DFT results

1. amorphous Sb30Ge20In20S30: r²SCAN+rVV10 (remark: a learned potential made the glass) volumetric mass density 5.242 g cm⁻³, Young's modulus (Y) 39.6 GPa, mean coordination number (MCN) 3.39, average nearest-neighbor bond length 2.678 Å, formation energy -0.166 eV/atom